First-principles data

crystal, system, theory, remark, quadrupole coupling eQVzz/h of ⁹¹Zr [MHz]
baddeleyite (zirconia), "gallium-on-zirconium substitution complexed with a niobium-on-zirconium substitution, charge -1, spin 1/2, about C1 symmetry, nucleus: Zr with 7 O at 2.06 to 2.27 Å, 3.43 Å from the atom with the most spin", PBEsol on HSE06 geometries, not checked against measurements, -22.5